Simulation summary

Ti2PtNiSi2 (P2_1/m)
functional: MACE-MPA-0 (machine-learned potential)
shear modulus (Hill average): 90.73 GPa
Young's modulus (Hill average): 232.9 GPa

Mn2STe (Cm)
functional: PBE
formation energy: -0.25 eV/atom